Calculated properties

| Formula | Space group | Case | Functional | Remark | Result |
|---|---|---|---|---|---|
| the reaction SiH4* → SiH3* + H* on Si-terminated CoSi2(111) precovered with 3.4 (EtCp) per nm² | - | 1.49 nm² cell | rev-vdW-DF2 | the layer has a lower arrangement that the search missed; the barrier may be too high, as the path starts above the reactants' lowest state; DFT didn't follow the whole path | d(Si–H) at the transition state for the bond being cleaved 1.54 Å; abs(ν$_{imag}$) at the TS, rigid slab 27 1/cm; q$_{Bader}$(ads) at the TS -0.01 e; ZPVE correction to the forward barrier height -0.01 eV |
| reaction of SiH$_{3}$N(CH$_{3}$)$_{2}$ with HBr to form SiH$_{2}$BrN(CH$_{3}$)$_{2}$ and H$_{2}$ in the gas phase | - | - | ωB97M-V//ωB97X-D3(BJ) | - | enthalpy of reaction at 298 K -98.1 kJ mol⁻¹; free enthalpy of reaction Δ$_{r}$G at 100 °C and 1 bar -86.0 kJ mol⁻¹; free enthalpy of reaction Δ$_{r}$G at 200 °C and 1 bar -82.6 kJ mol⁻¹; free enthalpy of reaction Δ$_{r}$G at 300 °C and 1 bar -79.4 kJ mol⁻¹; free enthalpy of reaction Δ$_{r}$G at 400 °C and 1 bar -76.3 kJ mol⁻¹ |
| a-In–Ga–Zn–O with cation ratio In:Ga:Zn = 1:1:2 | - | O atom (bonded to 1 In, 1 Ga and 1 Zn; 2.98 Å from the defect) at interstitial H (charge -1; as H on metal; nearest metals Zn at 1.7 Å, In at 2.0 Å, In at 2.8 Å, Zn at 3.1 Å and Ga at 3.4 Å) | LAK on r2SCAN geometries | such values missed their lab check; a learned potential made the glass; usually not the lowest form at this charge | ¹⁷O quadrupole coupling constant (C_Q) 4.97 MHz |
| β-Ga2O3 | C2/m | Zr on Ga's site next to a vacancy of Ga, on the Ga site with 4 O neighbours at a mean 1.84 Å and the Ga site with 4 O neighbours at a mean 1.84 Å, net spin 2 μB at charge +2 and 1 μB at charge +1 | r2SCAN + one-dimensional multiphonon theory with HSE06 coupling | the same atoms are lower as another defect; one charge is never the lowest (negative U); the spin is unsure; the pair isn't bound at some charges; one vibration describes it poorly; from an extrapolated curve; other routes probably dominate; such values missed their lab check badly, and real capture can be far faster | electron-capture cross section of the +2 charge state at 300 K, direct multiphonon process 6.8e-17 cm² |
| HfSiO$_{4}$ | No. 141 | point defect $\mathrm{Sb_{Hf}}$, net spin moment: 1 μB for charge 0, 0 μB for charge -1 | r2SCAN meta-GGA | one charge is never the lowest (negative U); such values missed their lab check | reorganization energy in charge state 0, from the optimized geometry of charge state -1 1.04 eV; Huang–Rhys factor S for relaxation in charge state 0 from the geometry of charge state -1 18; 1D effective phonon energy ħΩ, charge 0, 0/-1 CCD 49 meV; reorganization energy in charge state -1, from the optimized geometry of charge state 0 1.14 eV; Huang–Rhys factor S for relaxation in charge state -1 from the geometry of charge state 0 20; 1D effective phonon energy ħΩ, charge -1, 0/-1 CCD 49 meV |
| SiO2 on Si(001) under 1.5% biaxial compression | - | Si vacancy (charge -2; 7.7 Å into the Si from the interface; nearest its centre are Si at 1.1 Å, Si at 2.1 Å and Si at 2.1 Å) in a stack | PBEsol on HSE06 geometries | atoms' shifts narrowly missed their lab check; one small model of the interface | initial-state contribution to the defect-induced Si 2p binding-energy shift of an atom 1.1 Å from the defect's center 0.37 eV; defect-induced Si 2p XPS binding energy shift in the initial-state approximation for an atom located 2.1 Å from the center of the defect, ranked 3rd of the 3 types there in descending order of value -0.71 eV; defect-induced chemical shift of the silicon 2p binding energy (initial state, one atom, 2nd highest value among 3 environments at 2.1 Å from the defect centre) -0.64 eV; initial-state Si 2p BE shift due to the defect for the atom with the highest of 3 distinct values 2.1 Å from its center -0.54 eV; defect-induced Si 2p core-level binding energy shift (initial-state approximation, single atom at 3.4 Å from the defect centre, lower-valued of 2 groups there) -0.60 eV; defect-induced Si 2p core-level binding energy shift (initial-state approximation, single atom at 3.4 Å from the defect centre, higher-valued of 2 groups there) -0.52 eV |
| first saddle point on the reaction path for Zr–O bond rupture by H$_{3}$PO$_{4}$ in water-solvated Zr(OH)$_{3}$-OZr(OH)$_{3}$ (cluster model for ZrO$_{2}$) | - | 6 further explicit waters, etchant at 1 mol/L, a path on which the metal first binds the new group; at this point: Zr-O forms | B3LYP-D4/C-PCM | - | distance between the central Zr and the leaving O 2.116 Å; abs(ν$_{imag}$) 82 1/cm; forming Zr–O bond distance 2.957 Å; ∠(incoming group···central atom–leaving group) 74 deg |
| a-In–Ga–Zn–O with cation ratio In:Ga:Zn = 2:1:2 | - | Ga atom (bonded to 4 O at 1.84 to 1.90 Å), defect-free, melt-quenched sample 5 | LAK on r2SCAN geometries | such values missed their lab check; a learned potential made the glass | ⁷¹Ga NMR quadrupolar coupling parameter C_Q 23.2 MHz |
| SiH$_{2}$Cl adsorbate on the Si termination of TiSi$_{2}$(111) (C54 structure) with an existing iodine adlayer of 5.9 atoms nm⁻² | - | cell cross-section 1.36 nm^2 | RPBE//rev-vdW-DF2 | the same calculation in rev-vdW-DF2 missed its lab check on clean surfaces; the layer has a lower arrangement that the search missed | formation energy w.r.t. SiH$_{4}$(g) + HCl(g) + H$_{2}$(g) 0.15 eV; change in E$_{ads}$ with respect to the pristine surface (positive = less strongly bound) 0.84 eV |
| 4H-SiC | - | point defect $\mathrm{Mo_{Si}}$, 4H polytype, charge +1, spin 1/2, on the quasi-cubic site of Si, about Cs symmetry, nucleus: Si with 4 C at 1.87 to 1.90 Å, 3.08 Å from the atom with the most spin, mean of 2 alike | PBEsol on HSE06 geometries | a mean over unlike nuclei or directions; the isotropic part lacks core polarization | Fermi-contact hyperfine coupling a for silicon-29 -48.2 MHz; anisotropic ²⁹Si hyperfine constant b (A∥ = a + 2b) -2.64 MHz |
| acidic Ti–N hydrolysis of TiF$_{3}$-NHTi(OH)$_{3}$ (oxidized Ti nitride surface cluster) with H$_{3}$O⁺(aq) | - | 3 additional explicit water molecules, 1 M etchant, hydrolysis | PBE0-D3(BJ)/SMD//B3LYP-D4 | this method missed its lab check; the change with temperature is unreliable; the metal has fewer neighbors than in many solids, so may react far more easily than its film; the metal may hold too few waters; ωB97M-V's barriers on metals are below measured ones; forms with a further bridge, which can be much lower, were left out | per-bond log10 TST rate (rate in s⁻¹) for 1 M etchant at T = 80 °C 7.3; per-bond log10 TST rate (rate in s⁻¹) for 1 M etchant at T = 160 °C 8.3 |
| reaction Ru(dmpd)2(g) + CH3OH(g) → Ru(s) + 2 Hdmpd(g) + HCHO(g) | - | Hdmpd: 2,4-dimethyl-1,3-pentadiene, dmpd: 2,4-dimethylpentadienyl | RPBE//rev-vdW-DF2 | this method missed its lab check, putting depositions too far uphill | reaction energy without zero-point or thermal corrections -0.65 eV; reaction free energy ΔG(T = 200 °C, p$_{i}$ = 1 bar for each gas) -1.92 eV; reaction free energy ΔG(T = 300 °C, p$_{i}$ = 1 bar for each gas) -2.16 eV; reaction free energy ΔG(T = 400 °C, p$_{i}$ = 1 bar for each gas) -2.40 eV |
| (10$\bar{1}$0)-oriented AlN with one Al–OH bond per surface Al and one N–H bond per surface N | - | etch step *Al + *OH + HI(g) → *Al-I + H2O(g) (HI turning OH into H2O), supercell cross-section 0.93 nm² | HSE06-D3(BJ)//r2SCAN+rVV10 | not checked against measurements; the surface is metastable, as it has a lower form | ΔE (separated reactants → separated products) -0.32 eV; ΔE$_{rxn}$ (separated reactants → separated products, best site found) -0.32 eV |
| hydroxylated bixbyite Y$_{2}$O$_{3}$(111) substrate with 3.1 × 10¹⁴ bridging OH groups/cm² | - | O atom (in C5H7O2; bonded to C, and to 2 Y of the surface) of reacted acetylacetone (enol) (split into C5H7O2 (on Y) and H (on O)), at a coverage of 0.52/nm² | r2SCAN ΔSCF on r2SCAN+rVV10 geometries | not checked against measurements; other products may be lower | O 1s XPS chemical shift from O bound to C in gas-phase acetylacetone (Hacac) -1.46 eV; initial-state part of the O 1s shift (relative to O bonded to C in gaseous Hacac) -0.13 eV; final-state relaxation contribution to the O 1s core-level shift, referenced to O bonded to C in the free Hacac molecule -1.33 eV |
| Ta4N5 | I4/m | interstitial Ir | r2SCAN meta-GGA | not checked against measurements | dissolution energy of Ir, referenced to bulk Ir 4.45 eV |
| wurtzite AlN(0001) sandwiched between short-circuited Ru(0001) electrodes | - | 8 cation planes thick, hcp Ru strained to fit the film, abrupt single-domain model, with 1/3 N added for each outermost cation at its top interface | TASK on r2SCAN+rVV10 geometries | not checked against measurements | ferroelectric modulation of the two-interface mean electron barrier (P↑ minus P↓) 0.20 eV |
| Si–N bond cleavage in the silicon nitride cluster model Si(OH)F$_{2}$-NHSiH$_{3}$ by two HF molecules in aqueous solution | - | 3 additional explicit water molecules, 1 M preassociated etchant, associative pathway | PBE0-D3(BJ)/SMD//B3LYP-D4 | this method missed its lab check; no saddle was found, so a constrained structure stands in for it | G(TS3, Si-N breaking) − ΣG(isolated reactants) at 25 °C 0.4 kJ mol⁻¹ |
| Ni | No. 225 | free-standing (111) slab, 0.4 nm thick,, at 300 K, for charge transport in the [1$\bar{2}$1] direction in a slab of 2 atomic planes | r2SCAN on rescaled PBEsol geometries | not checked against measurements | ballistic Landauer conductance per width 7.86 G₀/nm; G$_{ballistic}$/A 1.52 ×10¹⁵ S/m²; ballistic conductance per area normalized to the bulk value 0.903; fraction of bulk conductivity at the same constant scattering time 1.04; majority-spin fraction of the ballistic conductance 38 % |
| pristine TiN(100) after an uptake of 1.4 F atoms nm⁻² | - | recoil ejection of TiF from the surface, center-of-mass impulse on TiF along the outward normal, with its Ti atom 1.83 Å below the highest atom and 5 Ti-N bonds to the substrate, cell area 0.71 nm², T = 0 K | r2SCAN meta-GGA | not checked against measurements | unrelaxed binding energy of TiF (cost of removal as a neutral unit, all atoms fixed) 8.26 eV |
| Si(110), with one H on each top Si atom | - | etch step (*Si)(*SiH)SiF2 + HF(g) + NH3(g) → (*Si)SiF3 + *SiH2 + NH3(g) (HF breaking the Si-Si chain bond, with NH3 as the proton's relay; once the site has reacted with 1 HF), 1.25 nm² cell | HSE06-D3(BJ)//r2SCAN+rVV10 with a CCSD(T) cluster correction | r2SCAN+rVV10 missed its lab check on barriers | barrier height ΔE‡ above the adsorbed pre-reaction complex 0.96 eV |
| post-reactive complex in the gas-phase abstraction reaction of Ga(C$_{2}$H$_{5}$)$_{3}$ with NH$_{2}$ to give Ga(CH$_{3}$CH)(C$_{2}$H$_{5}$)$_{2}$ and NH$_{3}$ | - | multiplicity = 2 | ωB97X-D3(BJ) | - | entropy relative to the separated reactants at 298 K and 1 bar -115.6 J/(mol K); Ga–N distance for the extra bond between the two reactants 2.20 Å; order of the additional gallium-nitrogen bond between the two reacting species from Mayer analysis 0.36; Hirshfeld fragment charge (first reactant) -0.11 e; integrated spin density on the atoms of reactant 1 0.98 |
| amorphous HfO$_{2}$ with a surface OH density of 6.7 nm⁻² | - | O atom (bonded to S, and to Hf of the surface) of intact adsorbed SOCl2, at a coverage of 0.84/nm² | r2SCAN ΔSCF on r2SCAN+rVV10 geometries | its lab check passed, but had no case like this; one small patch, and a learned potential made the glass; at best metastable, as a reacted form is lower | binding energy E$_{b}$ of the oxygen 1s level with respect to the vacuum level of the surface without adsorbates (calibrated to one measured line) 537.51 eV; ΔBE(O 1s) vs. the substrate peak 3.16 eV; initial-state O 1s chemical shift referenced to the substrate signal 2.81 eV; core-hole screening contribution to the O 1s BE shift relative to the substrate signal 0.35 eV |
| α-cristobalite SiO2(101) with 4.9 single silanols per nm² | - | reaction O-SiH2I* + H2O2 → O-SiHI(OH)* + H2O (oxidant's insertion; following O-H* + SiH2I2 → O-SiH2I* + HI; the grafted Si is bonded to one O of the surface), 1.63 nm² cell | transition-state theory on RPBE//r2SCAN+rVV10 | not checked against measurements; a lower path may exist; other bonds change too | log10(r/s⁻¹) per free site from the gas at 1 Torr and 100 °C -4.4; log10(r/s⁻¹) per free site from the gas at 1 Torr and 200 °C -3.3; log10(r/s⁻¹) per free site from the gas at 1 Torr and 300 °C -2.5; log10(r/s⁻¹) per free site from the gas at 1 Torr and 400 °C -2.0; log10 surface reaction rate constant (s⁻¹, from the adsorbed state, 100 °C) 5.1 |
| PtAl | No. 198 | free-standing (100) slab, 1.22 nm thick,, ordered adsorption of 4.2 F atoms per nm² on the upper surface of a film 10 atomic layers thick, both surfaces ending in Al/Pt and cut 0.92 Å above the next Al/Pt layer, current flow at 300 K along the in-plane <100> direction that conducts less | PBEsol + non-self-consistent spin-orbit coupling on rescaled r2SCAN geometries | not checked against measurements | G$_{ball}$/W (ΔE$_{F}$ = -0.2 eV) 5.02 G₀/nm; G$_{ball}$/W (ΔE$_{F}$ = -0.1 eV) 3.79 G₀/nm; G$_{ball}$/W (ΔE$_{F}$ = +0.1 eV) 4.19 G₀/nm; G$_{ball}$/W (ΔE$_{F}$ = +0.2 eV) 4.15 G₀/nm |